TM gives the (010) surface of Ag2GeSTe2 (space group Cmc21) (7.3 Å film) a CBM depth below vacuum of 4.4 eV.
SCAN+rVV10 gives a Vac(N)× center (site 2 of 3) in Al4In2N3P3 (space group P3m1, No. 156) (48-atom cell, from the pure elements) (remark: doubtful: it includes the strain energy of another functional's geometry) a defect formation enthalpy ΔHf of 2.7 eV.
MS1 predicts that TaCoAl2 intermetallic (space group P4/mmm, No. 123) has a mean density of states in a window of roughly ±0.4 eV centred on EF of 0.429 states/eV per atom.
r2SCAN+SOC gives a C(i)× center in Ir3Cu intermetallic (space group C2/m, No. 12) (36-atom cell, Ir-rich) (remark: doubtful: it includes the strain energy of another functional's geometry) a defect formation enthalpy ΔHf of 1.9 eV.
PBEsol predicts that a (100) slab of Ti5Te (titanium telluride) (space group Cmmm, No. 65) (8.1 Å film) has a surface energy γ of 1.6 J/m^2.
PBEsol predicts that the (101) surface of Ag2In (space group I41/amd) (8.2 Å film) has a surface energy γ of 1.0 J/m^2.
r2SCAN gives Y6PbGeC2 (space group Fm-3m) a cell volume per atom of 23 Å³/atom.
HSE12s gives a (001) film of Fe2Pd6Ag (about 8 Å thick (on the ordered crystal's own axes), with Mn for the outermost Fe) a net spin moment of 1.1 μB/atom.
PBEsol predicts that a (100) slab of SrV3O8 (strontium vanadium oxide) (space group C2/m, No. 12) (12.9 Å film) has a net spin moment of 0.1 μB/atom.
SOGGA predicts that an atomically thin sheet of ZrTi2Sn2S10 (zirconium titanium tin sulfide) (space group C2/m, No. 12) (1 layer) has a harmonic mean of the directional hole effective masses of 0.341 mₑ.
LDA predicts that an As(S) center (site 3 of 5) in Cd3Mg3S5Te (space group Cm, No. 8) (1 in 15) (remark: doubtful) has a M_tot per cell of 0.914 μB.
PET-MAD-S 1.6+D3(BJ) (machine-learned potential) predicts that an As(P) center in Ag2NaPS4 (space group I-42m, No. 121) (1 in 4) has an energy of substitution of 1.1 eV.